{"compound": "splitting of surface-bound N2H4 into surface-bound NH2NH and H on the ruthenium (10-15) surface already carrying 1.8 ethylcyclopentadienyl ligands per square nanometer", "system": "1.69 nm² surface supercell", "method": "rev-vdW-DF2", "TS N···H distance (bond cleavage) [Å]": 1.52, "absolute value of the transition-state imaginary frequency, frozen slab [1/cm]": 1083, "Bader charge on the adsorbate in the transition state (net) [e]": -0.24, "ZPVE correction to the forward barrier height [eV]": -0.26}
{"compound": "reaction Hf(N(CH3)2)2(NH2)(Cp)* → Hf(HN(CH3)2)(N(CH3)2)Cp(NH)* on Hf/N-terminated HfN(100)", "method": "rev-vdW-DF2", "remark": "a much lower path may exist", "TS N···H distance (bond cleavage) [Å]": 1.29, "r(N···H) of the newly forming bond in the transition structure [Å]": 1.36, "absolute value of the transition-state imaginary frequency, frozen slab [1/cm]": 1289, "Bader charge on the adsorbate in the transition state (net) [e]": -1.04, "ZPVE correction to the forward barrier height [eV]": -0.24}
{"compound": "CHNH* → HCN* + H* over the clean Al-terminated D023-ZrAl3(110) surface", "method": "rev-vdW-DF2", "TS N···H distance (bond cleavage) [Å]": 1.62, "absolute value of the transition-state imaginary frequency, frozen slab [1/cm]": 840, "Bader charge on the adsorbate in the transition state (net) [e]": -2.26, "ZPVE correction to the forward barrier height [eV]": -0.22}
{"compound": "CNH* ⟶ CN* + H* on a 15.3 nm⁻² Si-precovered, Si-terminated IrSi(011) surface (b < a < c)", "system": "1.57 nm² surface supercell", "method": "rev-vdW-DF2", "remark": "the barrier may be far too high, as the path may not begin at the reactant's lowest pose; the layer is metastable", "TS N···H distance (bond cleavage) [Å]": 1.21, "absolute value of the transition-state imaginary frequency, frozen slab [1/cm]": 659, "Bader charge on the adsorbate in the transition state (net) [e]": -0.60, "ZPVE correction to the forward barrier height [eV]": -0.22}
{"compound": "elementary step NH3* ⟶ NH2* + H* on an Ir(111) surface precovered with hexafluoroacetylacetonate at 1.9 nm⁻²", "system": "1.61 nm² cell, hfac: hexafluoroacetylacetonate", "method": "rev-vdW-DF2", "TS N···H distance (bond cleavage) [Å]": 1.67, "absolute value of the transition-state imaginary frequency, frozen slab [1/cm]": 888, "Bader charge on the adsorbate in the transition state (net) [e]": -0.01, "ZPVE correction to the forward barrier height [eV]": -0.25}
{"compound": "loss of one H atom from adsorbed NH3 to the Mo(321) surface, leaving NH2* and H*, at a C6H6 precoverage of 1.2 per nm²", "system": "1.67 nm² surface supercell", "method": "rev-vdW-DF2", "TS N···H distance (bond cleavage) [Å]": 1.36, "absolute value of the transition-state imaginary frequency, frozen slab [1/cm]": 1243, "Bader charge on the adsorbate in the transition state (net) [e]": -0.30, "ZPVE correction to the forward barrier height [eV]": -0.16}